Computed values

C1 Ge3 Si2 (space group P3m1, trigonal) was studied in OFR2, where its density of states N(E) averaged over approximately E<sub>F</sub> ± 0.4 eV equals 0.127 states/eV per atom.
Within PBEsol+D3, F2 I2 Rb2 Sr1 (space group I4/mmm, tetragonal) is found to have a single-crystal elastic constant C13 of 6.95 GPa, a single-crystal elastic constant C33 of 40.24 GPa, a single-crystal elastic constant C44 of 8.66 GPa, a ν<sub>H</sub> of 0.253, a polycrystalline longitudinal elastic wave velocity v<sub>l</sub> of 3.205 km/s and an aggregate shear-wave velocity V<sub>S</sub> of 1.843 km/s.
Within BLYP, A15 V3Ge (space group Pm-3n) (+0.5% uniaxial strain along [110]) is found to have a density of states N(E) averaged over approximately E<sub>F</sub> ± 0.2 eV of 1.599 states/eV per atom.
Within DFT-PBEsol, TiNi4Al5 (space group P4/mmm) (remark: without LO-TO splitting) is found to have a top zone-centre optical mode of 373 cm^-1.